DFT results

non-polar Pbcn phase of HfO2, epitaxially strained to the (001) plane of the polar phase at -3% biaxial strain, in its own lowest-energy orientation
functional: r2SCAN+rVV10
remark: not checked against measurements
energy relative to the polar orthorhombic Pca2_1 film: -5.7 meV per formula unit

bare W(110) slab, reaction MoCl5 → MoCl4* + Cl* at a full inhibitor layer of 3-hexyne (bound by hexyne → C6H9* + ½ H2; 3.4 per nm²), A = 1.48 nm² per cell
functional: optB88-vdW//r2SCAN+rVV10
remark: not checked against measurements; the inhibitors move aside, over an unknown barrier; the top may be a constrained point on the way into the layer
ETS relative to the separated reactants: 0.40 eV
ΔE‡ shift of the TS level by the inhibitor (inhibited − uninhibited, best site on each): 6.40 eV

amorphous In-Zn mixed oxide with a molar In-to-Zn ratio of 1:2, O atom (neighbours Zn at 1.95 Å (which has 4 O), Zn at 2.00 Å (4 O), In at 2.20 Å (4 O), In at 2.23 Å (6 O); 3.61 Å from the defect) at an O vacancy (charge +1; the missing O was bonded to 2 In and 2 Zn; nearest metals In at 1.8 Å, Zn at 2.0 Å, In at 2.6 Å, Zn at 3.0 Å and Zn at 3.0 Å)
functional: LAK on r2SCAN geometries
remark: a learned potential made the glass; this form is never the stable one in HSE06
s-projected atomic spin population (PAW sphere): 0.004 electrons
np↑ − np↓ within the atomic PAW sphere: 0.071 electrons

Sc-doped wurtzite GaN with Sc on 16.7% of cation sites, confined to alternate (0001) planes, Ga40Sc8N48 supercell, zero stress
functional: HSE06
remark: this method missed its lab check
calculated bandgap (counting any defect levels): 3.47 eV

polar orthorhombic (Pca21) ZrO2 with N on 3.12% of the anion sites and compensating vacancies on 1.56% of the O sites, mechanically free, Zr32O61N2 cell, monodomain, long axis as 1, polarization as 3, sign of P taken from the fluorite reference
functional: PBEsol
remark: not checked against measurements
e33: -1.19 C/m²
e31: -1.24 C/m²
e32: -1.56 C/m²
e15: -0.19 C/m²
e24: 0.74 C/m²

interstitial H in amorphous InGaZnO4, charge +1, as a hydroxyl whose O is bonded to Ga at 1.89 Å, In at 2.08 Å, with the next O 1.52 Å from H
functional: r2SCAN
remark: a learned potential made the glass; this method's wavenumbers just missed their lab check
harmonic O-H stretching frequency: 2750 1/cm
O-H bond length: 1.013 Å
net Bader charge of H: 0.64 e

gas-phase abstraction Pt(MeCp)(CH3)3 + NH2 → Pt(MeCp)(CH2)(CH3)2 + NH3
functional: PW6B95-D3(BJ)//ωB97X-D3(BJ)
remark: the same calculation in ωB97M-V missed its lab check on transition metals' reaction enthalpies
H(products) − H(reactants) at 298 K: -31.0 kJ mol⁻¹

Mo atom dissolved interstitially in amorphous In2O3, averaged over the lowest-energy site in each cell
functional: DD-PBE0 on r2SCAN geometries
remark: not checked against measurements; a learned potential made the glass; charge or spin leaves the guest in some cells; an electronic state is unsure; a charge between them is left out, as it didn't stay on the guest; inside a band
charge-state transition level (6+/0) referenced to the VBM: 2.69 eV

gas-phase dissociative electron attachment e⁻ + IrCp(CO)(PMe3) → Ir(CO)(PMe3) + Cp⁻
functional: B2GP-PLYP-D3(BJ)//ωB97X-D3(BJ)
remark: not checked against measurements
thermochemical threshold Eth(0 K): 2.43 eV

CH2CNHC adsorbed on the Co/Si-terminated CoSi(100) surface
functional: optB88-vdW//rev-vdW-DF2
remark: the same calculation in rev-vdW-DF2 missed its lab check
formation energy relative to CH4(g), NH3(g) and H2(g): 4.30 eV

vacant O site near the boundary between non-crystalline Al2O3 and non-crystalline InGaZnO4, 2.0 Å into the amorphous Al2O3 from interface 1, total charge +1, reaction: H in the O vacancy → the vacancy + H on a nearby anion
functional: HISS + transition-state theory with a kT/h prefactor
remark: one path at one site in one model; the products have a lower arrangement; not checked against measurements
log10 of the reverse-reaction rate per second with zero-point vibrational energy correction, 125 °C: 1.5
log10 of the reverse-reaction rate per second with zero-point vibrational energy correction, 400 °C: 6.4

beta-Si3N4 (space group P6_3/m), Ti on the Si site, μ_tot(q = -1) = 1 μB, μ_tot(q = -2) = 2 μB
functional: HSE06
generalised configuration coordinate offset ΔQ between the -1 and -2 charge states: 1.70 amu^½ Å
ΔR_max between charge states -1 and -2: 0.19 Å

surface-bound CH on the (110) facet of molybdenum, in-plane cell area 1.12 nm²
functional: rev-vdW-DF2
φ (coverage 7.1 nm⁻²): 4.54 eV
average QTAIM (Bader) charge per adsorbate at 7.1 nm⁻²: -0.91 e
φ (coverage 8.9 nm⁻²): 4.47 eV
average QTAIM (Bader) charge per adsorbate at 8.9 nm⁻²: -0.88 e
φ (coverage 10.7 nm⁻²): 4.49 eV
average QTAIM (Bader) charge per adsorbate at 10.7 nm⁻²: -0.84 e

gaseous SH(NMe2)⁻, doublet, in loosely held pieces, anion of: (dimethylamido)hydridosulfur
functional: ωB97X-D3(BJ)
net Hirshfeld charge on the S atom: -0.77 e
Hirshfeld atomic spin population of sulfur: 0.02

Tm-substituted polar orthorhombic HfO2 with Tm on 12.5% of cation sites and 3.12% of the O sites vacant to compensate it, fully relaxed, one Hf28Tm4O62 special quasirandom structure (SQS), single-domain, x_1 along the long axis and x_3 along P, with P referenced to fluorite
functional: PBEsol
remark: not checked against measurements
piezo coefficient d33: -1.0 pm/V
piezo coefficient d31: 3.1 pm/V
piezo coefficient d32: -3.5 pm/V
piezo coefficient d15: 5.4 pm/V
piezo coefficient d24: 9.5 pm/V
effective d33,f of a film clamped by its substrate, along c: -1.28 pm/V

amorphous In-Zn mixed oxide with a molar In-to-Zn ratio of 1:1, In atom (bonded to 5 O; 3.42 Å from the defect) at interstitial H (charge +1; as a hydroxyl; nearest metals In at 2.6 Å, In at 2.6 Å, In at 2.7 Å, In at 2.8 Å and In at 2.8 Å)
functional: LAK on r2SCAN geometries
remark: such values missed their lab check, which had only other elements; a learned potential made the glass; includes a lasting rearrangement of the glass
¹¹⁵In C_Q: -206 MHz

cubic Sc2O3 (space group Ia-3), La on Sc's site, on the 8a site with 6 O neighbours at a mean 2.12 Å
functional: r2SCAN with HSE06 band edges + a polaron self-interaction correction
remark: less sure for a partly filled d or f shell; the host's gap may be too narrow
charge-state transition level (+/0) referenced to the VBM: 0.68 eV
charge-state transition level (+/0) under the CBM: 5.01 eV

gas-phase reaction Mg(SiH3)Cl → MgCl + SiH3
functional: ωB97M(2)//PBE0-D3(BJ)
remark: not checked against measurements
bond-breaking enthalpy at 298 K: 238.6 kJ mol⁻¹

gas-phase dissociation Mo(EtCp)H2⁻ → MoH2 + EtCp⁻
functional: ωB97M-V//ωB97X-D3(BJ)
remark: not checked against measurements; a ground state's spin is unsure
ΔE of dissociation at 0 K: 2.90 eV

Pca2₁ ZrO2 with Si on 6.25% of cation sites, the dopants filling neighbouring cation planes one after another along b, mechanically free, Zr30Si2O64 cell, monodomain, long axis as 1, polarization as 3, sign of P taken from the fluorite reference
functional: r2SCAN
remark: not checked against measurements
elastic stiffness C44: 66 GPa
elastic stiffness C55: 53 GPa
elastic stiffness C66: 89 GPa

Si(100)-(2×1), with one OH and one H on each dimer, and every OH on the same side of the row, C atom (bonded to 3 H and C; one of 3 alike) of intact adsorbed GaEt3, coverage 0.85 per nm²
functional: HSE06 ΔSCF on r2SCAN+rVV10 geometries
remark: not checked against measurements
C 1s chemical shift ΔEb against C with 3 H and one C as neighbours in triethylgallium vapour: -1.54 eV

F⁻-mediated splitting of WO2(OH)-OWO2OH (WO3 model cluster) at its W–O bond under aqueous conditions, pathway with the entering group first bound to the metal, at 1 M etchant with 3 more explicit waters
functional: DLPNO-CCSD(T)/CBS//B3LYP-D4 plus ωB97M-V/SMD solvation
remark: this method missed its lab check; includes the metal's uptake of water; the metal may hold too few waters; forms with a further bridge, which can be much lower, were left out
reactant-complex free energy at 25 °C, referenced to the free reactants: -21.3 kJ mol⁻¹
ΔG_TS1 referenced to the separate reactants (W–F bond making and H transfer, T = 25 °C): -1.6 kJ mol⁻¹
G(first intermediate) − G(separated reactants) at 25 °C (intermediate with the bond intact and a new non-water group on the metal): -41.0 kJ mol⁻¹
Gibbs energy ΔG of transition state 2 (transfer of hydrogen) relative to the infinitely separated reactants at 25 °C: -27.7 kJ mol⁻¹
G(INT2) − G(separated reactants) at 25 °C (bond intact, new non-aqua ligand on the metal): -33.7 kJ mol⁻¹
ΔG(separated reactants → W-O cleavage TS3) at 25 °C: -11.2 kJ mol⁻¹

reaction SiClI2* → SiI2* + Cl* on Si-terminated ZrSi2(021) (axes c < a < b)
functional: rev-vdW-DF2
remark: not checked against measurements
ΔEr (each adsorbed species calculated separately): -0.78 eV

amorphous Ga-Zn mixed oxide with a molar Ga-to-Zn ratio of 1:2, O atom (bonded to 1 Ga and 2 Zn at 1.81 to 1.99 Å), undefected host, quenched structure no. 2
functional: HSE06 on r2SCAN geometries
remark: such values missed their lab check; a learned potential made the glass; the sign means little, as η is near 1
C_Q(¹⁷O): -3.11 MHz

amorphous Ga-Zn mixed oxide with a molar Ga-to-Zn ratio of 2:1, O atom (bonded to 3 Ga; 2.04 Å from the defect) at an O vacancy holding two H (charge +2; as one H on metal and a hydroxyl; the missing O was bonded to 3 Ga; nearest metals Ga at 1.6 Å, Ga at 2.0 Å, Ga at 2.3 Å, Zn at 3.1 Å and Ga at 3.2 Å)
functional: r2SCAN
remark: not checked against measurements; a learned potential made the glass; without the cell's charged background, about 0.2 eV higher per unit of positive charge; with the core hole its sign may differ
initial-state oxygen 1s core-electron binding energy minus its mean value in the film without defects: 0.86 eV
defect-induced initial-state shift in the O 1s binding energy of the same atom: 0.45 eV

Al replacing Ga, with added F, close to the interface of the a-SiO2/a-InGaZnO4 heterostructure, model no. 2, in the amorphous InGaZnO4, 6.4 Å away from interface 1
functional: HSE06
remark: one site in one model; includes a wider rearrangement of the stack; its depth differs with its charge; not checked against measurements
binding energy versus interstitial F 7.0 Å into amorphous InGaZnO4, positive if bound, EF at the center of the a-InGaZnO4 band gap: 0.17 eV

pristine wurtzite ZnO(10-10), ligand transfer O* + SF4 → O-SF3* + F*, which hands F to a top Zn atom (originally bonded to 3 O), surface area of 1.34 nm² per cell
functional: transition-state theory on rev-vdW-DF2//r2SCAN+rVV10
remark: not checked against measurements
log10 of the surface reaction rate constant in s⁻¹ at 150 °C, from the adsorbed state: 11.6
log10 of the surface reaction rate constant in s⁻¹ at 250 °C, from the adsorbed state: 11.8
log10 of the surface reaction rate constant in s⁻¹ at 350 °C, from the adsorbed state: 11.9

HfF4(100), ligand transfer F* + TiCl4 → Cl* + TiFCl3, which hands Cl to a top Hf atom (originally bonded to 6 F), surface area of 1.52 nm² per cell
functional: rev-vdW-DF2//r2SCAN+rVV10
remark: not checked against measurements
pre-reaction adsorption energy, negative for a bound state: -0.60 eV
reaction energy from the separated reactants to the separated products: 0.05 eV
energy of the adsorbed products relative to the separated reactants, before desorption: -0.30 eV
energy of the desorbed gaseous product relative to its adsorbed state: 0.35 eV

surface reaction CHCHCO_ads → CCHCO_ads + H_ads on single-crystal Ru(0001)
functional: harmonic transition-state theory on rev-vdW-DF2
remark: this method missed its lab check on barriers
log10 of the forward rate coefficient in s⁻¹ at 200 °C: 10.2
log10 of the forward rate coefficient in s⁻¹ at 300 °C: 10.8
log10 of the forward rate coefficient in s⁻¹ at 400 °C: 11.1
base-10 logarithm of the per-site reverse rate constant in s⁻¹ at 300 °C and unit coverages: 8.2

bare Cu(111) slab, reaction HfCp(NMe2)3 → C11H22HfN3* + H* (by C-H scission; HfCp(NMe2)3 = (cyclopentadienyl)tris(dimethylamido)hafnium) at a full inhibitor layer of 2,2,6,6-tetramethyl-3,5-heptanedione (enol) (bound by Hthd → C11H19O2* + ½ H2; 1.3 per nm²), less one molecule per cell,, supercell area 1.48 nm², p_gas = 10 Pa
functional: transition-state theory on optB88-vdW//r2SCAN+rVV10
remark: not checked against measurements; a product has no bond to the surface, and might desorb; the inhibitors move aside, over an unknown barrier; with estimated vibrations
log10 of the reverse rate constant in s⁻¹ at 250 °C: 10.7

orthorhombic Ni5Al3 (space group Cmmm), Ni vacancy, 4e Wyckoff site of Ni, a shorter than b
functional: RPBE + defect scattering theory
remark: not checked against measurements
Tr(Δρ0)/(3c) (c → 0): 13.8 μΩ cm per at.%

bixbyite In2O3 (space group Ia-3), interstitial O, charge -1, spin 1/2, about C1 symmetry, nucleus: In with 6 O at 2.14 to 2.23 Å, 3.64 Å from the atom with the most spin
functional: DD-PBE0 on HSE06 geometries
remark: this charge is never the stable one
quadrupolar coupling constant CQ of ¹¹⁵In: 149 MHz
Voronoi spin population of the atom: -0.001 electrons